DFT results

6-cation-layer free-standing (10-10) slab of hexagonal wurtzite GaN (P63mc), 2×1 cell, bare, doped with 1 Y for Ga per 33 Å² cell, dopants in the middle layers
functional: r²SCAN+rVV10
remark: not checked against measurements
solution energy (taking up rock-salt YN and giving off wurtzite GaN): 1.484 eV per Y
magnitude of the change on doping in the vacuum-level step: 0.20 eV